Calculated properties

Q: What does PBEsol+D3(BJ) give for the (110) facet of delta-lithium aluminate (5.5 Å thick film)?
A: The ionization potential is 6.00 eV.

Q: What does DFT-PBEsol give for the (001) facet of SrCuInSe3 in P2_1/m (17.0 Å thick film)?
A: The ionization potential is 4.81 eV.

Task: estimate the N12 result for the (11-20) facet of MgCdSTe in R3m (10.8 Å thick film).
Answer: ionization potential 5.05 eV

Q: What does DFT-PBEsol give for the (0001) surface of SiGe in P-6m2 (19.3 Å film, hydrogen-capped)?
A: The ionization potential is 4.27 eV.

Q: What does hybrid DFT (HSE06) give for the (100) facet of hafnium germanate in P4/nbm (10.2 Å thick film)?
A: The ionization potential is 8.62 eV.

Task: estimate the DFT (LDA) result for the (101) surface of TlSe-type KInS2 in I4/mcm (12.6 Å film).
Answer: ionization potential 4.85 eV

Q: What does HISS give for a tellurium-on-sulfur substitution (Te_S) in a sheet of InGeS3 (x_Te = 4.17%) (remark: doubtful)?
A: The ionization potential is 7.11 eV.

Q: What does rVV10+SOC give for a two-dimensional structure of uranyl fluoride?
A: The ionization potential is 8.96 eV.